First-principles data

According to transition-state theory on PBEsol with r²SCAN+rVV10's prefactor, a lone Nb ad-atom directly on GaN(10-10), with no layer in between (remark: the same calculation in r2SCAN+rVV10 missed its lab check on barriers; the adatom is metastable, as it's lower once it enters or rearranges the surface; assumes that the spin changes freely along the path) has a jump rate per path in the next-easiest direction after the easiest at 25 °C of 5.4e-53 s⁻¹, a jump rate per path in the next-easiest direction after the easiest at 100 °C of 9.6e-40 s⁻¹, a jump rate per path in the next-easiest direction after the easiest at 250 °C of 1.2e-24 s⁻¹ and a jump rate per path in the next-easiest direction after the easiest at 400 °C of 2.9e-16 s⁻¹. According to transition-state theory on r²SCAN+rVV10, a single Fe adatom on W(100) (remark: this method missed its lab check on barriers; the slab's magnetism may be an artefact) has a jump rate per path in the next-easiest direction after the easiest at 25 °C of 5.7e-09 s⁻¹, a jump rate per path in the next-easiest direction after the easiest at 100 °C of 8.9e-05 s⁻¹, a jump rate per path in the next-easiest direction after the easiest at 250 °C of 5.4 s⁻¹ and a jump rate per path in the next-easiest direction after the easiest at 400 °C of 2400 s⁻¹.